First-principles data

- Li6 Np2 O7 [P-1]: r2SCAN shifted to the HSE06 gap onset of direct absorption at 1 per μm 3.49 eV, computed onset above band gap 0.07 eV, onset of direct absorption at 10 per μm 3.51 eV, direct absorption at 589 nm 0.00 per μm, efficiency of an ideal solar cell 0.5 μm thick by direct absorption 1.3 %
- KHCO2 [Cmcm]: r2SCAN shifted to the HSE06 gap onset of direct absorption at 1 per μm 6.96 eV, computed onset above band gap 0.84 eV, onset of direct absorption at 10 per μm 7.41 eV, direct absorption at 589 nm 0.00 per μm, efficiency of an ideal solar cell 0.5 μm thick by direct absorption 0.0 %
- Al1 B3 O7 Sr1 [Cmme]: r2SCAN shifted to the HSE06 gap onset of direct absorption at 1 per μm 7.75 eV, computed onset above band gap 0.31 eV, onset of direct absorption at 10 per μm 9.81 eV, direct absorption at 589 nm 0.00 per μm, efficiency of an ideal solar cell 0.5 μm thick by direct absorption 0.0 %
- B1 Fe1 Li1 O3 [P1]: r2SCAN+U shifted to the HSE06 gap onset of direct absorption at 1 per μm 3.68 eV, computed onset above band gap 0.34 eV, onset of direct absorption at 10 per μm 5.67 eV, direct absorption at 589 nm 0.00 per μm, efficiency of an ideal solar cell 0.5 μm thick by direct absorption 0.8 %
- C<sub>16</sub>H<sub>28</sub>N<sub>10</sub>NiO<sub>10</sub> [P-1]: r2SCAN+rVV10 shifted to the HSE06 gap onset of direct absorption at 1 per μm 5.55 eV, computed onset above band gap 0.58 eV, onset of direct absorption at 10 per μm 6.17 eV, direct absorption at 589 nm 0.00 per μm, efficiency of an ideal solar cell 0.5 μm thick by direct absorption 0.0 %
- Ni2O(SO4) [C2/m]: r2SCAN+U shifted to the HSE06 gap onset of direct absorption at 1 per μm 4.77 eV, computed onset above band gap 0.78 eV, onset of direct absorption at 10 per μm 5.31 eV, direct absorption at 589 nm 0.00 per μm, efficiency of an ideal solar cell 0.5 μm thick by direct absorption 0.0 %
- C2H8Ag2ClN5O3S2 [P-1]: r2SCAN+rVV10 shifted to the HSE06 gap onset of direct absorption at 1 per μm 3.93 eV, computed onset above band gap 0.20 eV, onset of direct absorption at 10 per μm 5.00 eV, direct absorption at 589 nm 0.00 per μm, efficiency of an ideal solar cell 0.5 μm thick by direct absorption 0.1 %
- Au1 Br2 Rb1 [R-3m]: r2SCAN+rVV10 shifted to the HSE06 gap onset of direct absorption at 1 per μm 5.04 eV, computed onset above band gap 0.56 eV, onset of direct absorption at 10 per μm 5.65 eV, direct absorption at 589 nm 0.00 per μm, efficiency of an ideal solar cell 0.5 μm thick by direct absorption 0.0 %
- BaSr2CdBr8 [P2/m]: r2SCAN+rVV10 shifted to the HSE06 gap onset of direct absorption at 1 per μm 4.56 eV, computed onset above band gap 0.16 eV, onset of direct absorption at 10 per μm 5.18 eV, direct absorption at 589 nm 0.00 per μm, efficiency of an ideal solar cell 0.5 μm thick by direct absorption 0.0 %
- Dy1 Li1 O2 [Pnma]: r2SCAN shifted to the HSE06 gap (remark: 4f levels left out) onset of direct absorption at 1 per μm 6.36 eV, computed onset above band gap 0.08 eV, onset of direct absorption at 10 per μm 6.78 eV, direct absorption at 589 nm 0.00 per μm, efficiency of an ideal solar cell 0.5 μm thick by direct absorption 0.0 %
- Li2 O4 Pb1 Sr1 [I-42m]: r2SCAN shifted to the HSE06 gap onset of direct absorption at 1 per μm 3.10 eV, computed onset above band gap 0.01 eV, onset of direct absorption at 10 per μm 3.43 eV, direct absorption at 589 nm 0.00 per μm, efficiency of an ideal solar cell 0.5 μm thick by direct absorption 3.5 %
- Ge2 K6 O7 [P2<sub>1</sub>/c]: r2SCAN shifted to the HSE06 gap onset of direct absorption at 1 per μm 5.37 eV, computed onset above band gap 0.47 eV, onset of direct absorption at 10 per μm 5.91 eV, direct absorption at 589 nm 0.00 per μm, efficiency of an ideal solar cell 0.5 μm thick by direct absorption 0.0 %
- Ba1 Hg1 S4 Sn1 [Ama2]: r2SCAN+rVV10 shifted to the HSE06 gap onset of direct absorption at 1 per μm 3.05 eV, computed onset above band gap 0.13 eV, onset of direct absorption at 10 per μm 3.54 eV, direct absorption at 589 nm 0.00 per μm, efficiency of an ideal solar cell 0.5 μm thick by direct absorption 4.0 %
- Al2 O6 Sr1 Ti1 [C2/c]: r2SCAN shifted to the HSE06 gap onset of direct absorption at 1 per μm 5.90 eV, computed onset above band gap 0.10 eV, onset of direct absorption at 10 per μm 6.24 eV, direct absorption at 589 nm 0.00 per μm, efficiency of an ideal solar cell 0.5 μm thick by direct absorption 0.0 %
- C<sub>7</sub>H<sub>7</sub>BF<sub>3</sub>KO [Pca2<sub>1</sub>]: r2SCAN+rVV10 shifted to the HSE06 gap onset of direct absorption at 1 per μm 5.00 eV, computed onset above band gap 0.01 eV, onset of direct absorption at 10 per μm 5.10 eV, direct absorption at 589 nm 0.00 per μm, efficiency of an ideal solar cell 0.5 μm thick by direct absorption 0.0 %
- C<sub>14</sub>H<sub>22</sub>Cu<sub>3</sub>O<sub>16</sub>S<sub>2</sub> [P-1]: r2SCAN+rVV10 shifted to the HSE06 gap onset of direct absorption at 1 per μm 3.75 eV, computed onset above band gap 0.01 eV, onset of direct absorption at 10 per μm 4.50 eV, direct absorption at 589 nm 0.00 per μm, efficiency of an ideal solar cell 0.5 μm thick by direct absorption 0.1 %
- B2 H2 In2 Na2 O18 P4 [P2<sub>1</sub>/c]: r2SCAN shifted to the HSE06 gap onset of direct absorption at 1 per μm 6.87 eV, computed onset above band gap 0.57 eV, onset of direct absorption at 10 per μm 7.58 eV, direct absorption at 589 nm 0.00 per μm, efficiency of an ideal solar cell 0.5 μm thick by direct absorption 0.0 %
- C6 Fe1 N6 Pb2 [P-3]: r2SCAN shifted to the HSE06 gap with spin–orbit coupling onset of direct absorption at 1 per μm 4.31 eV, computed onset above band gap 0.04 eV, onset of direct absorption at 10 per μm 4.38 eV, direct absorption at 589 nm 0.00 per μm, efficiency of an ideal solar cell 0.5 μm thick by direct absorption 0.0 %
- K2CuF5 [P4/mmm]: r2SCAN shifted to the HSE06 gap onset of direct absorption at 1 per μm 4.32 eV, computed onset above band gap 0.69 eV, onset of direct absorption at 10 per μm 4.35 eV, direct absorption at 589 nm 0.00 per μm, efficiency of an ideal solar cell 0.5 μm thick by direct absorption 0.0 %
- ordered Rb<sub>0.5</sub>K<sub>0.5</sub>I [R-3m]: r2SCAN shifted to the HSE06 gap with spin–orbit coupling onset of direct absorption at 1 per μm 4.67 eV, computed onset above band gap 0.02 eV, onset of direct absorption at 10 per μm 5.64 eV, direct absorption at 589 nm 0.00 per μm, efficiency of an ideal solar cell 0.5 μm thick by direct absorption 0.0 %
- Al1 Co1 Fe1 O4 [P4<sub>1</sub>]: r2SCAN+U shifted to the HSE06 gap onset of direct absorption at 1 per μm 2.97 eV, computed onset above band gap 0.09 eV, onset of direct absorption at 10 per μm 3.35 eV, direct absorption at 589 nm 0.00 per μm, efficiency of an ideal solar cell 0.5 μm thick by direct absorption 4.8 %
- K1 O15 P5 Pb2 [Pc]: r2SCAN shifted to the HSE06 gap with spin–orbit coupling onset of direct absorption at 1 per μm 5.44 eV, computed onset above band gap 0.14 eV, onset of direct absorption at 10 per μm 5.64 eV, direct absorption at 589 nm 0.00 per μm, efficiency of an ideal solar cell 0.5 μm thick by direct absorption 0.0 %
- C<sub>11</sub>H<sub>14</sub>N<sub>4</sub>O<sub>2</sub> [P1]: r2SCAN+rVV10 shifted to the HSE06 gap onset of direct absorption at 1 per μm 5.84 eV, computed onset above band gap 0.08 eV, onset of direct absorption at 10 per μm 6.13 eV, direct absorption at 589 nm 0.00 per μm, efficiency of an ideal solar cell 0.5 μm thick by direct absorption 0.0 %
- NaTl2Al3F12 [R-3m]: r2SCAN shifted to the HSE06 gap onset of direct absorption at 1 per μm 6.97 eV, computed onset above band gap 0.02 eV, onset of direct absorption at 10 per μm 6.98 eV, direct absorption at 589 nm 0.00 per μm, efficiency of an ideal solar cell 0.5 μm thick by direct absorption 0.0 %